Simulation summary

hexagonal molybdenum(IV) telluride, tin substituting for tellurium by DD-RSH-CAM (remark: a charge may not be stable) → lowest charge state that is stable -2 e
solid Ga(py)Cl2H, P1̄ molecular crystal with 4 formula units in the primitive unit cell by r2SCAN-D4//rev-vdW-DF2 (remark: the same calculation in rev-vdW-DF2 missed its lab check on differences between like compounds) → sublimation energy excluding zero-point and thermal contributions 108.0 kJ/mol, sublimation enthalpy at 298 K, estimated as the static lattice energy magnitude minus 2RT 103.1 kJ/mol, van der Waals (D4) contribution to the static-lattice sublimation energy 47.1 kJ/mol
capture of a free electron by vapor-phase SO₂(OH) with dissociation to SO₂⁻ + OH by r2SCAN-D4//ωB97X-D3(BJ) (remark: not checked against measurements) → minimum energy thermochemically required for the reaction at 0 K 0.13 eV
palladium (Fm3̄m, No. 225), O bound to a monovacancy, vacancies in thermal equilibrium, O₂ partial pressure of 1 bar, neglecting compound formation by r2SCAN meta-GGA (remark: not checked against measurements; run without spin, though r2SCAN would give the crystal moments) → common logarithm of the equilibrium O-to-host atom ratio in solid solution at 100 °C -16.9, common logarithm of the equilibrium O-to-host atom ratio in solid solution at 400 °C -11.0, common logarithm of the equilibrium O-to-host atom ratio in solid solution at 800 °C -8.2
O-covered NiSi(010) (MnP structure type), 7.9 O atoms nm⁻², random deposition followed by annealing, arithmetic mean, n = 2 samples, simulation cell 114 Å² in area by r2SCAN meta-GGA (remark: not checked against measurements) → k∥-conserving fraction of electron reflection 0.42, fraction of electrons reflected into a different band 0.59
[Mn(NH₃)(OH)(H₂O)₄]⁺(aq), octahedral, spin multiplicity 6 by B3LYP-D4/C-PCM with 12 explicit outer waters → dav(Mn–N_ammine) 2.252 Å, ⟨r(Mn–OOH)⟩ 2.115 Å, mean bond length ⟨Mn–Ow⟩ 2.284 Å, H-bond count with outer waters (solute as donor) 8, number of H-bonds accepted by the solute from the outer waters 5
the gas-phase dissociative ionization e⁻ + SiI(OMe) → Si(OMe)⁺ + I + 2 e⁻ by PBE0-D3(BJ)//ωB97X-D3(BJ) (remark: not checked against measurements) → minimum energy thermochemically required for the reaction at 0 K 9.54 eV
dissociation of adsorbed N₂H₄ into 2 adsorbed NH₂ on Ru(0001) at an O precoverage of 11.8 nm⁻², supercell area of 1.02 nm² by harmonic transition-state theory on RPBE//rev-vdW-DF2 (remark: the layer rearranges into a higher form than its reference, and a lower one may exist; any barrier to entering the layer is left out) → log10(reaction probability per collision from the gas) at 300 °C, site blocking by the layer ignored -9.4
NH₂NH adsorbed on F-precovered Rh(111) with 11.9 F atoms per nm², supercell area of 1.01 nm² by RPBE//rev-vdW-DF2 (remark: the same calculation in rev-vdW-DF2 missed its lab check on clean surfaces) → ΔEf [NH₃(g)/H₂(g) reference] 0.77 eV, shift in adsorption energy vs. the clean surface (positive if weaker) -0.73 eV
pair of neutral Rh and Au atoms in vacuum, lowest electronic state obtained, classical binary collision, repulsive part of the potential only, gold on rhodium at rest, incident energy in the lab frame by scalar-relativistic r2SCAN (remark: not checked against measurements) → −(1/N)(dE/dx)_n at E = 291 eV 696 eV Å², −(1/N)(dE/dx)_n at E = 874 eV 1380 eV Å², −(1/N)(dE/dx)_n at E = 2914 eV 2700 eV Å², −(1/N)(dE/dx)_n at E = 8742 eV 4600 eV Å²
vacancy of Se beside a vacancy of Se across the layer in free-standing monolayer GeSe (puckered) by r2SCAN+rVV10 + SOC (remark: the same atoms are lower as another defect; such values missed their lab check) → E(+1/0) - E_VBM -0.03 eV, donor ionization energy (+1/0) 1.59 eV, charge-state transition energy E(+1/0) on the absolute vacuum scale -5.00 eV, acceptor ionization energy (0/−1) 1.26 eV, E_CBM - E(0/−1) 0.30 eV, charge-state transition energy E(0/-1) on the absolute vacuum scale -3.70 eV
carbon-doped oxide (SiCOH) with two CH3 for every three Si (amorphous Si₂₇C₁₈O₄₅H₅₄ model), reaction Si-O + HBr → Si-Br + H-O of one molecule with one Si-O bond, one typical site, d(Si–O) = 1.61 Å, ∠Si–O–Si = 145°, attacked Si coordination 4 O, leaving O coordination 2 Si, molecule not yet present by r2SCAN+rVV10 (remark: the glass is a bond-switching model) → attacked-Si Bader charge 3.27 e, q_Bader(leaving O) -1.64 e
gaseous Hf(OiPr)3⁻, anion of: triisopropoxohafnium by ωB97M-V//ωB97X-D3(BJ) → ground-state multiplicity 1
amorphous HfAl2O5, reaction Al-O + NH3 → Al-NH2 + H-O of one molecule with one Al-O bond, at one 1.83 Å bond picked for a low transition state and for a low product, with the attacked Al bonded to 4 O, and the leaving O to 2 Al and 1 Hf at angles of 109° and 132° to the bond by r2SCAN+rVV10 (remark: a learned potential made the glass; other bonds change too) → ΔZPE of the pre-reaction complex (vs. free molecule + bare glass) 0.19 eV, ZPE correction to the barrier measured from the separated reactants (free gas and empty glass) 0.04 eV, zero-point contribution to the energy of reaction (referenced to the isolated molecule and pristine glass) 0.14 eV
clean W(110) compared with amorphous SiO₂ with an OH density of 4.1 nm⁻², initial uptake of HfCl4 after the inhibitor diethyl disulfide (100 Pa; a full layer wherever it stays), precursor partial pressure 10 Pa by transition-state theory on rev-vdW-DF2//r2SCAN+rVV10 (no better than guessing on published processes) (remark: this method missed its lab check on sticking probabilities; first steps on ideal surfaces, not a film's selectivity; one patch of a glass that a learned potential made; the limits are for a further step that takes 1 s or no time; the slab has a lower form; this approach missed its lab check on selectivity; uptake on W(110) is rough) → lower limit of log_10[R_uptake(W(110))/R_uptake(SiO₂)] at 150 °C -14.4, lower limit of log_10[R_uptake(W(110))/R_uptake(SiO₂)] at 250 °C -14.7, lower limit of log_10[R_uptake(W(110))/R_uptake(SiO₂)] at 350 °C -14.5, upper limit of log10(R_W(110)/R_SiO₂) for uptake at 150 °C -6.3, upper limit of log10(R_W(110)/R_SiO₂) for uptake at 250 °C -5.5, upper limit of log10(R_W(110)/R_SiO₂) for uptake at 350 °C -4.7
O vacancy occupied by two H in amorphous Ga-Zn oxide with Ga:Zn = 2:1, average over sites by HSE06 hybrid DFT (remark: a learned potential made the glass; not checked against measurements) → ΔE per H for filling the vacancy from H₂(g), q = 0 (empty) → 0 (filled), EF = E_CBM (negative = favorable) 0.09 eV, ΔE per H for filling the vacancy from H₂(g), q = +2 (empty) → 0 (filled), EF = E_CBM (negative = favorable) -0.42 eV
amorphous In-Ga oxide (In:Ga = 3:1), O atom (bonded to 4 In at 2.18 to 2.59 Å), defect-free, quenched sample 3 by r2SCAN meta-GGA (remark: such values missed their lab check; a learned potential made the glass; the sign means little, as η is near 1) → ¹⁷O NMR quadrupolar coupling parameter C_Q 2.06 MHz, EFG tensor asymmetry 0.97
gaseous SiCl2, name: silicon dichloride by ωB97M-V//ωB97X-D3(BJ) → first vertical ionization energy 10.07 eV, AIE 9.62 eV, adiabatic electron affinity EA_ad 1.08 eV
Si(100)-(2×1):H with one H per dimer atom, tricarbonyl(2,3-dimethylbutadiene)ruthenium adsorbed, surface cell area 1.18 nm² by optB88-vdW//r2SCAN+rVV10 (remark: not checked against measurements) → ΔE_ads for the molecularly adsorbed state (negative = stable) -0.73 eV
amorphous In-Ga-Zn oxide (In:Ga:Zn = 4:1:1), O atom (bonded to 2 In and 2 Zn; 3.63 Å from the defect) at interstitial H (charge +1; as a hydroxyl; nearest metals Zn at 2.4 Å, In at 2.5 Å, In at 2.6 Å, In at 2.7 Å and In at 2.7 Å) by LAK on r2SCAN geometries (remark: such values missed their lab check; a learned potential made the glass) → ¹⁷O NMR quadrupolar coupling parameter C_Q 1.97 MHz
MgF2(110), reaction Mg(py)* + 2 F* → Mg vacancy + MgF2(py)(g) (py = pyridine) at a top Mg atom (originally bonded to 5 F), 1.58 nm² cell by RPBE//r2SCAN+rVV10 (remark: not checked against measurements) → energy required for desorption of the etch product 3.89 eV
reaction Mo((CH3)3CN)(N(CH3)2)* → Mo((CH3)3CN)* + N(CH3)2* on Mo/N-terminated β-Mo2N(001) by harmonic transition-state theory on RPBE//rev-vdW-DF2 (remark: the program warned about an electronic state) → log10 k_fwd (s⁻¹) at 200 °C -1.3, log10 k_fwd (s⁻¹) at 300 °C 1.2, log10 k_fwd (s⁻¹) at 400 °C 2.9, lg(k_rev/s⁻¹) at 300 °C, site-normalised, unit coverages 10.9
zero-bias junction of w-AlN(0001) with Nb-terminated NbN(111) on both sides, monodomain ferroelectric 8 cation layers thick, rocksalt-structured NbN strained to be commensurate with it, sharp interfaces by TASK on r2SCAN+rVV10 geometries (remark: the same calculation in HSE06 missed its lab check; an electrode reconstructed) → n-type SBH (polarization away from the interface) 3.52 eV, electron Schottky barrier height with polarization pointing toward the interface 2.99 eV, φBp at the interface where P points from the electrode into the film 2.48 eV, p-type SBH (polarization into the interface) 3.01 eV
Pca2₁ ZrO₂ with Lu on 3.12% and Nb on 3.12% of the cation sites, fully relaxed Zr₃₀LuNbO₆₄ supercell, one special quasi-random structure by DFT (PBEsol) → average clamped static dielectric constant 26.7, static dielectric constant along the long a axis at fixed strain 23.0, εb at fixed strain (static) 29.3, ε33^S (static, polar axis c) 27.8
amorphous InGaZnO4, O atom (bonded to 3 In and 1 Zn; 2.99 Å from the defect) at interstitial H (charge +1; as a hydroxyl; nearest metals Zn at 2.2 Å, Zn at 2.4 Å, Zn at 2.7 Å, In at 2.7 Å and In at 2.9 Å) by HSE06 on r2SCAN geometries (remark: such values missed their lab check; a learned potential made the glass) → ¹⁷O NMR quadrupolar coupling parameter C_Q -2.91 MHz
reactant complex of the gas-phase abstraction TaH3Cp2 + H → TaH2Cp2 + H2, multiplicity = 2 by PW6B95-D3(BJ)//ωB97X-D3(BJ) (remark: not checked against measurements; strong spin-orbit coupling is left out) → enthalpy change from the free reactants at 298 K -2.2 kJ/mol
HCl-treated bixbyite Y₂O₃(111) (bare before treatment, 3.1 HCl/nm² adsorbed), 1.94 nm² supercell by HSE06//r2SCAN+rVV10 (remark: a rebuilt layer, which a real surface needn't reach) → surface-modification-induced change in vacuum level relative to the electrostatic potential at the slab center 0.21 eV
interstitial Mg in amorphous GeO₂, for q = +2, averaged over cells with only the lowest-energy site of each counted by r2SCAN meta-GGA (remark: this method missed its lab check; a learned potential made the glass) → shortest interatomic distance from Mg 2.01 Å
H-terminated Ge(100)-(2×1) (one H per dimer atom), band of the rock of CH3 bonded to N (mixed with the antisymmetric N-C stretch of CH3 bonded to N; the 3rd highest in wavenumber of 3 such; one mode per cell) at the reacting site after the step Ge-H* + SiMe3(NMe2) → Ge-NMe2* + SiHMe3, 1.3 nm² surface cell by r2SCAN+rVV10 (remark: not checked against measurements; this method's intensities are noisy on Si and Ge, and weak ones by twofold or more; the product may have lower forms) → IR intensity per cell from the dynamic dipole normal to the surface 0.2 km/mol
the reaction MoCpN(CO)* → MoN(CO)* + (Cp)* on Mo(110) by harmonic transition-state theory on optB88-vdW//rev-vdW-DF2 (remark: the same calculation in rev-vdW-DF2 missed its lab check on barriers; only an estimate, as no saddle converged) → log10 k_fwd (s⁻¹) at 200 °C -3.2, log10 k_fwd (s⁻¹) at 300 °C -0.5, log10 k_fwd (s⁻¹) at 400 °C 1.5, lg(k_rev/s⁻¹) at 300 °C, site-normalised, unit coverages 3.1
gaseous CoCp(CO)2, name: dicarbonyl(cyclopentadienyl)cobalt by PBE0-D3(BJ)//ωB97X-D3(BJ) (remark: the double hybrid and the other functionals disagree) → first vertical ionization energy 7.41 eV, AIE 7.01 eV
gaseous Zn(OMe)2, name: dimethoxozinc by ωB97M-V//ωB97X-D3(BJ) (remark: not checked against measurements) → first vertical ionization energy 9.87 eV, AIE 9.46 eV, adiabatic electron affinity EA_ad 0.41 eV, anion vertical detachment energy 1.66 eV